Computed values

Formula  Symmetry  Case  Theory  Distance from the Ru atom to its nearest neighbour, Ge (charge +2) [Å]  Distance from the Ru atom to its nearest neighbour, S (charge +1) [Å]  Distance from the Ru atom to its nearest neighbour, S (charge 0) [Å]  Distance from the Ru atom to its nearest neighbour, S (charge -1) [Å]  Distance from the Ru atom to its nearest neighbour, S (charge -2) [Å]
Ge4SeS3  P-1  ruthenium interstitial defect, atomically ordered alloy  HSE06  2.35  2.38  2.35  2.32  2.30